Calculated properties

We ran PBEsol+D3(BJ) on the $\mathrm{Va_{Cs}}^{0}$ defect in Cs$_{2}$TeCl$_{4}$Br$_{2}$ in I4/mmm (36-atom cell, from the pure elements) (remark: doubtful: it includes the strain energy of another functional's geometry) and found that its formation energy is 5.19 eV.